Calculated properties

O3-NaRhO2 in R-3m
functional: r2SCAN meta-GGA
formation energy from the elements: -1.35 eV per atom

monoclinic Zn₃(SO₄)₂S in C2, monoclinic
functional: r2SCAN meta-GGA
formation energy from the elements: -1.43 eV per atom

tetragonal ZrMoGa in I4/mmm, tetragonal
functional: r2SCAN meta-GGA
formation energy from the elements: -0.46 eV per atom

rhombohedral Ac₃InO₆ in R3̄, rhombohedral
functional: r2SCAN meta-GGA
formation energy from the elements: -3.13 eV per atom

cubic YScMg₂ in Fm3̄m, cubic
functional: r2SCAN meta-GGA
formation energy from the elements: -0.07 eV per atom

tetragonal Li₄MoPtSi₂ in P4̄m2, tetragonal
functional: r2SCAN meta-GGA
formation energy from the elements: -0.40 eV per atom

Ti6HgIn in Pm-3
functional: r2SCAN meta-GGA
formation energy from the elements: -0.16 eV per atom

orthorhombic KCuZrTe₃ in Cmcm, orthorhombic
functional: r²SCAN+rVV10
formation energy from the elements: -0.95 eV per atom

Sb2O3 in Pnma
functional: HSE06+D3
formation energy from the elements: -1.27 eV per atom
expt.: Sb4O6 (phase not stated): formation enthalpy = -344 kcal/mol (298 K)

monoclinic LiBePdBr₅ in Pm, monoclinic
functional: r²SCAN+rVV10
formation energy from the elements: -0.98 eV per atom

NiCu4Zn in Cmmm
functional: r2SCAN meta-GGA
formation energy from the elements: -0.06 eV per atom

LuZr2C2N in I4/mmm
functional: r2SCAN meta-GGA
formation energy from the elements: -1.32 eV per atom

tetragonal CuAlBr₄ in P4̄2c, tetragonal
functional: HSE06+D3
formation energy from the elements: -0.96 eV per atom

Hf6Be22B in Fm-3m
functional: r2SCAN meta-GGA
formation energy from the elements: -0.14 eV per atom

rhombohedral GaNbO₃ in R3̄, rhombohedral
functional: r2SCAN meta-GGA
formation energy from the elements: -2.20 eV per atom

PbNb2O6 in P-3
functional: r²SCAN+rVV10
formation energy from the elements: -2.62 eV per atom